DFT results

r2SCAN on HSE06 geometries gives Rh substituting for Ga in gallium nitride (GaN) (charge +1, spin 1/2, about C1 symmetry, nucleus: Ga with 4 N at 1.94 to 1.99 Å, 3.24 Å from the atom with the most spin) (remark: the isotropic part lacks core polarization; in a test radical the isotropic part was over 25% off the all-electron value) an isotropic ⁶⁹Ga hyperfine coupling a of 31.7 MHz and an axial ⁶⁹Ga hyperfine coupling b (A∥ = a + 2b) of 2.61 MHz.